First-principles data

- cubic SrTiO₃ in Pm3̄m, under uniaxial strain of +1.6% in the [111] direction: DFT-PBEsol elastic strain energy 2.570 meV atom⁻¹, tension-positive uniaxial stress 4.448 GPa
- MoFe₂Al in I4/mmm, under biaxial strain of +2.25% in the (001) plane, other dimensions fixed: EAM (force field) (remark: doubtful) elastic strain energy 12.14 meV atom⁻¹, mean in-plane stress (negative in compression) 5.670 GPa
- Mg₂TiGeO₆ in R3, (0001) biaxial strain, ε = -0.5%: rigid-ion Morse (force field) elastic strain energy 0.713 meV atom⁻¹, mean in-plane stress (negative in compression) -2.219 GPa
- Co3O4 in Fd-3m, -1.5% uniaxial strain along [001]: PET-MAD-S 1.6 (machine-learned potential) elastic strain energy 0.439 meV atom⁻¹, tension-positive uniaxial stress -1.055 GPa
- Ba3ZrTi2O9 in P4mm, +1% biaxial strain in the (001) plane: SCAN (remark: doubtful: the cell isn't fully relaxed) elastic strain energy 2.575 meV atom⁻¹, mean in-plane stress (negative in compression) 3.255 GPa
- NiAl₃ in R3̄m, (0001) biaxial strain, ε = +1.5%: EAM (force field) elastic strain energy 3.310 meV atom⁻¹, mean in-plane stress (negative in compression) 2.339 GPa
- 51R-SiC in R3m, (0001) biaxial strain, ε = -0.8%: DFT-PBE elastic strain energy 2.520 meV atom⁻¹, mean in-plane stress (negative in compression) -4.797 GPa
- O3-NaScO₂, (0001) biaxial strain, ε = +4.5%: PET-OMat-S (machine-learned potential) elastic strain energy 42.99 meV atom⁻¹, mean in-plane stress (negative in compression) 11.83 GPa
- ordered InP₀.₂₅As₀.₂₅Sb₀.₅ in P3m1, under biaxial strain of -2.25% in the (0001) plane, other dimensions fixed: MACE-MPA-0+D3(BJ) (machine-learned potential) elastic strain energy 12.13 meV atom⁻¹, mean in-plane stress (negative in compression) -2.943 GPa
- perovskite CsCdF₃, under uniaxial strain of +1% in the [110] direction: PET-MAD-S 1.6+D3(BJ) (machine-learned potential) elastic strain energy 0.341 meV atom⁻¹, tension-positive uniaxial stress 0.640 GPa
- ordered Sn₀.₂₅Si₀.₇₅O₂ in C2/m, (010) biaxial strain, ε = +1%: PET-OMat-S (machine-learned potential) elastic strain energy 2.213 meV atom⁻¹, mean in-plane stress (negative in compression) 3.751 GPa
- Be₃La₂P₄ in P6̄m2, (0001) biaxial strain, ε = -0.75%: PBE+D3 elastic strain energy 1.497 meV atom⁻¹, mean in-plane stress (negative in compression) -1.428 GPa
- cubic perovskite KMnF₃ in Pm3̄m, (001) biaxial strain, ε = +2%: PET-OMat-S (machine-learned potential) elastic strain energy 4.451 meV atom⁻¹, mean in-plane stress (negative in compression) 2.205 GPa
- tetragonal InTe in I4/mcm, +6.75% shear strain between [001] and [100]: DFT-PBEsol elastic strain energy 8.005 meV atom⁻¹, shear stress 1.216 GPa
- WS₂ in P6₃/mmc, [112̄0], [0001] shear strain component = +4.5%: PET-OMat-S+D3(BJ) (machine-learned potential) elastic strain energy 1.373 meV atom⁻¹, shear stress 0.496 GPa
- Tl₄V₂O₇ in P3̄m1, under uniaxial strain of -1% in the [11̄00] direction: PET-MAD-S 1.6 (machine-learned potential) elastic strain energy 0.160 meV atom⁻¹, tension-positive uniaxial stress -0.312 GPa
- ordered In₀.₅Al₀.₅P in P4̄m2, (001) biaxial strain, ε = +2%: GFN1-xTB (tight binding) elastic strain energy 4.657 meV atom⁻¹, mean in-plane stress (negative in compression) 1.529 GPa
- La₂YAl₃O₉ in P4/mmm, (001) biaxial strain, ε = -0.75%: MACE-MPA-0 (machine-learned potential) elastic strain energy 1.428 meV atom⁻¹, mean in-plane stress (negative in compression) -2.848 GPa
- ordered Mg₀.₂₅Zn₀.₇₅O in I4̄2m, (100) biaxial strain, ε = +1.5%: rigid-ion Morse (force field) elastic strain energy 1.111 meV atom⁻¹, mean in-plane stress (negative in compression) 0.963 GPa
- InGa3As4 in Amm2, +3% biaxial strain in the (001) plane: DFT-r2SCAN elastic strain energy 13.72 meV atom⁻¹, mean in-plane stress (negative in compression) 2.949 GPa
- MoSe₂, freestanding sheet, under an in-plane biaxial strain of +0.5%: MACE-MPA-0+D3(BJ) (machine-learned potential) elastic strain energy 0.655 meV atom⁻¹, average in-plane stress (tensile positive) 0.662 N/m
- ordered Ge₁.₅Si₁.₅N₄ in C2, +2.4% axial strain along [001] at fixed cross-section: MACE-MPA-0 (machine-learned potential) elastic strain energy 5.753 meV atom⁻¹, tension-positive uniaxial stress 7.052 GPa
- cubic Ti₂C, (110) biaxial strain, ε = +0.8%: PET-MAD-S 1.6 (machine-learned potential) elastic strain energy 1.746 meV atom⁻¹, mean in-plane stress (negative in compression) 2.381 GPa
- CuGaO₂ in R3m, (0001) biaxial strain, ε = -1.5%: MACE-MPA-0 (machine-learned potential) elastic strain energy 3.729 meV atom⁻¹, mean in-plane stress (negative in compression) -2.955 GPa